heavily arsenic-doped surface layer (4×10²⁰ cm⁻³, initially 35 nm deep) in silicon with 4×10¹⁸ cm⁻³ background boron after 0.001 s of diffusion at 1220 °C
functional: VASP (r2SCAN) with the Fermi model
drive-in: 1.55 nm
sheet resistance: 196 Ω/sq
slope at the junction: 0.436 nm/decade
active dopant at the surface: 17.5 10¹⁹ cm⁻³